Computed values

When BeAg₂HfS₄ (I-42m) is calculated with DFT (PBEsol), the average volume per atom is 20 Å³ per atom.
When CH3F2NOS (P-1) (at 2 GPa) is calculated with rVV10 (remark: doubtful: two programs disagree under rVV10), the orientationally averaged effective hole mass (harmonic average) is 4.770 m0.